Computed values

Task: estimate the DFT-PBEsol result for Pb4Ge2TeSe5 (C2/m).
Answer: formation enthalpy -0.38 eV/atom

Q: What does DFT-HSE06 give for a nanosheet of PbGeI4 (C2/m) (2L) (remark: doubtful)?
A: The direction-averaged hole mass mh (harmonic mean) is 0.789 m0.

Q: What does WC give for the (100) surface of CaAl2Se4 (I422) (3.7 Å film)?
A: The calculated E_gap is 2.84 eV.

Task: estimate the DFT-PBEsol result for RaCoN3 (C2/m).
Answer: mean atomic volume 19.2 Å^3/atom

Q: What does PET-MAD-S 1.6 (machine-learned potential) give for MgPb3S2Se2 (R3m) (remark: without LO-TO splitting)?
A: The top zone-centre optical mode is 282 cm^-1.

Task: estimate the MVS result for a sheet of ReTe2 (P-1) (1 layer).
Answer: valence band maximum below the vacuum level 5.08 eV

Q: What does MACE-MPA-0 (machine-learned potential) give for Hf3ZrTi4Al6 (Imm2)?
A: The Hill-averaged shear modulus GH is 52.21 GPa, the Young's modulus (Voigt–Reuss–Hill average) is 134.7 GPa, the maximum zone-centre vibrational frequency of the computational cell is 346.5 cm^-1, the mixing enthalpy with respect to P6/mmm Hf2Ti2Al3 and P6/mmm Zr2Ti2Al3 is 0.353 meV per atom, the VRH Poisson's ratio is 0.290 and the longitudinal sound speed in the polycrystalline material is 5.210 km/s.

Task: estimate the PET-OMAD-S (machine-learned potential) result for Ba3P2S8 (P-3m1).
Answer: mean atomic volume 24.8 Å^3/atom

Q: What does vdW-DF2 give for the (001) surface of Ni6Cu5Al (Immm) (film thickness 10.7 Å)?
A: The calculated E_gap is 0.00 eV.

Q: What does DFT (LDA) give for the (010) surface of SrNiF4 (Cmc21) (film thickness 21.5 Å) (remark: not the ground state)?
A: The maximum local spin moment is 1.671 μB.

Task: estimate the DFT-HSE06 result for the neutral V_Sn defect in LaAg4Sn (F-43m) (vs. pure elements, 24 atoms/cell) (remark: doubtful: it includes the strain energy of another functional's geometry).
Answer: defect formation energy 0.32 eV

Task: estimate the r2SCAN+rVV10 result for a sheet of CoS2O6F2 (P-3) (2 layers).
Answer: valence band maximum below the vacuum level 6.43 eV

Q: What does DFT-HSE06 give for Ta3Si (I-4) (remark: doubtful: it includes the strain energy of another functional's geometry)?
A: The formation enthalpy is -0.52 eV/atom.
When Ta3Si (P42/n) is measured, the formation enthalpy is -37 kcal/mol (298 K).

Task: estimate the HISS result for the (11-20) surface of InBP2 (R3m) (film thickness 7.3 Å).
Answer: calculated E_gap 1.72 eV

Q: What does DFT-r2SCAN give for a sheet of Sn3ZnO4 (Amm2) (1 layer) (remark: doubtful: it includes the strain energy of another functional's geometry)?
A: The formation enthalpy is -1.27 eV/atom.

Task: estimate the DFT-PBEsol result for Ca4GeTeSe4 (I4/m).
Answer: average electron effective mass 0.14 m0

Task: estimate the N12 result for BaSrPd2Zn2 (C2/m).
Answer: density of states within about 0.4 eV of the Fermi energy 0.421 states/eV per atom

Task: estimate the SOGGA result for the neutral Ge_Al defect in Co6AlGe (P4/mmm) (32-atom supercell).
Answer: density of states within about 0.4 eV of the Fermi energy 1.235 states/eV per atom, spin polarisation near the Fermi level -64.37 %, total spin moment ms of the cell 30.93 μB and maximum local spin moment 1.591 μB

Q: What does WC give for BaSbAsP (C2)?
A: The density of states within about 0.4 eV of the Fermi energy is 0.153 states/eV per atom.

Q: What does vdW-DF2 give for the (001) surface of Mg2GeO4 (Fddd) (8.1 Å film)?
A: The valence band maximum below the vacuum level is 7.09 eV.

Task: estimate the rVV10 result for In2SiS3 (P-1) (remark: without LO-TO splitting).
Answer: top zone-centre optical mode 531 cm^-1

Q: What does DFT-PBEsol give for the (11-20) surface of CsCaSbBr6 (P312) (7.3 Å film)?
A: The calculated E_gap is 2.68 eV.

Task: estimate the TM result for FePt5 (P4/mmm).
Answer: density of states within about 0.2 eV of the Fermi energy 1.290 states/eV per atom, spin polarisation near the Fermi level 2.76 % and maximum local spin moment 3.013 μB

Task: estimate the HISS result for the Hf_Ba defect (6-fold site) in Ba5Co5O14 (P-3m1) (site fraction 1/5).
Answer: calculated maximum gap around the Fermi energy 3.220 eV, calculated E_LUMO − E_HOMO 3.220 eV, total spin moment ms of the cell 9 μB and maximum local spin moment 3.022 μB